Computed values

Calculations on an unsupported 8-cation-layer Hf₀.₅Zr₀.₅O₂ (101) slab cleaved from the monoclinic P21/c phase (Hf and Zr in alternate planes, with 3 H2O taken up on each face per 41 Å² cell) with r2SCAN+rVV10 (remark: not checked against measurements) yield an effective coordination number (ECN) in cation layer 1 from the surface, top and bottom averaged of 6.3, an effective coordination number (ECN) in cation layer 2 from the surface, top and bottom averaged of 6.65, an effective coordination number (ECN) in cation layer 3 from the surface, top and bottom averaged of 6.7 and an effective coordination number (ECN) in cation layer 4 from the surface, top and bottom averaged of 6.7.